Computed values

Compound; Functional; Remark; O-Si bond length within the adsorbate [Å]; Longest Si-H bond length within the adsorbate [Å]
adsorption system SiH2OC(CH3)(CHC(CH3)(O)) on ruthenium (10-11); rev-vdW-DF2; some starts fell apart, so it may be short-lived; 1.87; 1.72